Calculated properties

With r2SCAN+rVV10, we obtain for the short-circuited W(110)/Pca2_1-Hf0.5Zr0.5O2(001)/W(110) heterostructure (8 cation planes thick, ordered alloy, bcc W strained to fit the film, abrupt single-domain model, polarization counted from cubic fluorite, with Pt in place of the metal of the electrode's first plane at its top interface, polarized toward the top interface, at the interface that the polarization points toward) (remark: not checked against measurements; an electrode reconstructed; the film reconstructed here) an areal density of contacts from the film's Zr to the electrode's Pt of 11.4 per nm², a shortest length of contacts from the film's Zr to the electrode's Pt of 2.77 Å and a mean length of contacts from the film's Zr to the electrode's Pt of 3.09 Å.